First-principles data

## cubic magnesium silicide, S at the Si position (S(Si)), 1 in 16
GGA-PBEsol results
remark: doubtful
substitution energy: -1.3 eV